[DFT-PBEsol] K2CuTiS4 in P-6m2: electronic density of states near the Fermi level (within about 0.4 eV) = 0.471 states/eV per atom, electron spin polarization in an energy window around EF = -20.22 %, highest spin magnetic moment among all atomic sites = 0.229 μ_B
[DFT-r2SCAN] ScTi3N4 in Cmmm: electronic density of states near the Fermi level (within about 0.4 eV) = 0.355 states/eV per atom
[rev-vdW-DF2] SnZnCu2STe3 in P1: electronic density of states near the Fermi level (within about 0.4 eV) = 0.185 states/eV per atom
[DFT-PBEsol] TaWSi4 in C2/m, neutral Ta vacancy, 36-atom cell: electronic density of states near the Fermi level (within about 0.4 eV) = 0.286 states/eV per atom